Computed values

NiPS in Pca21, orthorhombic, neutral S_P defect, 24-site supercell, all Δμ = 0 relative to the elemental phases
functional: HSE06
remark: doubtful: it includes the strain energy of another functional's geometry
defect formation enthalpy ΔH_f: 0.56 eV

Ta4C2SbAs in P-6m2, hexagonal
functional: PBEsol
remark: without LO-TO splitting
highest optical phonon frequency at Γ: 650 1/cm

zinc indium selenide, Li_Zn defect in a sheet, 1/4 substitution
functional: r²SCAN+D3(BJ)
remark: doubtful: the moment doesn't fit the electron count, so bands are partly filled on this k-mesh
net spin magnetic moment per cell: 0.601 μ_B
maximum atom-resolved spin moment: 0.111 μ_B

Cu3Sr5 in Fmmm, orthorhombic
functional: WC
density of states within about 0.4 eV of the Fermi energy: 0.671 states/eV per atom

Sc5SbSe5, (100)-oriented slab, thickness ≈ 12 Å, indices referred to the ordered cell, In substituted for the outermost Sc
functional: PBEsol
density of states within about 0.2 eV of the Fermi energy: 0.192 states/eV per atom

Au2RhY in I-4m2, tetragonal, (100) surface, 12.5-Å-thick slab
functional: r2SCAN
avg. NN distance r_NN: 2.833 Å
geometric slab thickness excluding atomic radii: 10.69 Å
shortest interatomic distance: 2.747 Å

Bi5Sn2Ba4 in P2/m, monoclinic
functional: LDA
E_form: -0.78 eV/atom

Ni5Ge in Cmmm, orthorhombic
functional: SevenNet-0 (machine-learned potential)
volume: 11.2 Å³/atom

CrB-type manganese monoboride, (001) surface, 8.8-Å-thick slab
functional: r2SCAN
calculated bandgap energy: 0.00 eV
experiment: bulk MnB (Pnma): band gap 0 eV (a metal, no gap)

AlCu2Pt2 in R-3m, rhombohedral, neutral Va_Cu defect, 35-site supercell, all Δμ = 0 relative to the elemental phases
functional: r2SCAN
defect formation enthalpy ΔH_f: 1.12 eV

Zn5HgSe4Te2 in P31m
functional: r2SCAN
conduction-band effective mass: 0.10 m_e

La2NSeF in C2/m, (110) surface, 11.4 Å film
functional: HSE06
calculated bandgap energy: 2.96 eV